Calculated properties

Within BEEF-vdW on rescaled rev-vdW-DF2 geometries, a single B_Si defect 0.5 Å beneath the Si-terminated t-MoSi2(112) surface (remark: the same calculation in rev-vdW-DF2 missed its lab check on pure metals) is found to have a substitution energy (B taken from gaseous BH3 minus 3/2 H2, Si returned to solid Si) of -0.22 eV and a segregation energy (from the like site 4.4 Å deep, negative if this site is favored) of -1.15 eV.
F in place of one Mo atom 2.1 Å below the Mo(110) surface (F relaxes off the site) was studied in RPBE on rescaled rev-vdW-DF2 geometries (remark: the same calculation in rev-vdW-DF2 missed its lab check on pure metals; metastable, as the impurity lies over 1 eV lower away from the site), where its substitution energy (F taken from gaseous HF minus ½ H2, Mo returned to solid Mo) equals 4.03 eV and its segregation energy (from the like site 4.4 Å deep, negative if this site is favored) equals -0.01 eV.